Computed values

LiAgScInO4 in P21/m, (101) surface by r2SCAN -> surface energy 0.82 J/m2
GaSbO4 in I4_1md, (100) slab by r2SCAN -> surface energy 1.23 J/m2
AgCuGaBS4 in Pc, (100) slab by r2SCAN+rVV10 -> surface energy 0.54 J/m2
Sm2(O2)(SeO3)2·2H2O in P21/c, (021) surface by r2SCAN+rVV10 -> surface energy 0.61 J/m2
CaHg2ZnTe4 in I-42m, (001) surface by r2SCAN+rVV10 -> surface energy 0.22 J/m2
La3YO6 in Ia-3, (110) slab by r2SCAN -> surface energy 0.96 J/m2
CaRh2Zn3 in P6/mmm, (20-21) surface by PBEsol -> surface energy 1.40 J/m2
cubic spinel ZnAl2S4, (100) slab by r2SCAN (remark: may be polar) -> surface energy 0.87 J/m2
YPtAu2 in Pmmn, (102) slab by r2SCAN -> surface energy 1.20 J/m2
Cu2CdGeTe2S2 in C2, (100) surface by r2SCAN -> surface energy 0.30 J/m2
Hf9W4S in P63/mmc, (20-21) surface by r2SCAN -> surface energy 2.19 J/m2
SrZn11 in I4_1/amd, (210) slab by r2SCAN -> surface energy 1.03 J/m2
GdAsO3 in Pnma, (010) slab by r2SCAN -> surface energy 0.61 J/m2
ZrTiGe in P4/nmm, (110) slab by r2SCAN -> surface energy 1.92 J/m2
Cu2BeSnS4 in I-4, (101) surface by r2SCAN -> surface energy 0.53 J/m2
Ca5Sn2 in Cccm, (131) surface by r2SCAN -> surface energy 0.59 J/m2